{"formula": "Al4Cr3Fe", "sg": "P4/mmm, #123", "xc": "PBEsol", "remark": "not the ground state", "spectral reflectance at 589 nm [%]": 51.50, "n(589 nm)": 3.132, "589 nm extinction coefficient": 2.959, "n(193 nm)": 2.679, "193 nm extinction coefficient": 2.143}
{"formula": "Fe6GaGe", "sg": "P-6m2, #187", "case": "-1% biaxial strain parallel to (0001)", "xc": "PBEsol", "spectral reflectance at 589 nm [%]": 60.61, "n(589 nm)": 3.050, "589 nm extinction coefficient": 3.817, "n(193 nm)": 1.861, "193 nm extinction coefficient": 2.231}